DFT results

r2SCAN+rVV10 predicts that Si-doped antipolar orthorhombic Pbca Hf0.5Zr0.5O2 with 6.25% of the cation sites occupied by Si (epitaxial constraint: polar phase (001), biaxial strain +3%, orientation of lowest energy for this phase, 1 SQS, Hf15Zr15Si2O64) (remark: not checked against measurements) has an E − E(monoclinic film) of 116.5 meV per formula unit.